Within r²SCAN, Cl2 Cs1 K1 O8 in R-3m is found to have a nearest neighbours (Cl–O) of 1.45 Å, a nearest neighbours (K–O) of 2.76 Å and a nearest neighbours (Cs–O) of 3.32 Å.

Fe2 La1 O6 Sr1 in P2_1/m was studied in r²SCAN+U, where its nearest neighbours (Fe–O) equals 1.96 Å, its nearest neighbours (La–O) equals 2.47 Å and its nearest neighbours (Sr–O) equals 2.55 Å.

Within r²SCAN, β-K2SO4-type cesium selenate is found to have a nearest neighbours (Se–O) of 1.65 Å and a nearest neighbours (Cs–O) of 3.06 Å.

Rh2 Sn1 Zr2 in P4/mbm was studied in r²SCAN, where its nearest neighbours (Zr–Rh) equals 2.70 Å and its nearest neighbours (Rh–Sn) equals 2.95 Å.

Within r²SCAN, Al2 Fe1 Ir1 in I4/mmm is found to have a nearest neighbours (Fe–Al) of 2.49 Å, a nearest neighbours (Fe–Fe) of 2.52 Å and a nearest neighbours (Ir–Al) of 2.55 Å.

Within r²SCAN, As1 Ir1 Sn1 in P2_1/c is found to have a nearest neighbours (Ir–As) of 2.41 Å and a nearest neighbours (Ir–Sn) of 2.70 Å.

Pd2 Pt2 Y7 in Imm2 was studied in r²SCAN, where its nearest neighbours (Y–Pd) equals 2.85 Å and its nearest neighbours (Y–Pt) equals 2.85 Å.

Within r²SCAN, B2 Co2 Ta1 in I4/mmm is found to have a nearest neighbours (B–B) of 1.83 Å, a nearest neighbours (Co–B) of 2.06 Å and a nearest neighbours (Ta–B) of 2.54 Å.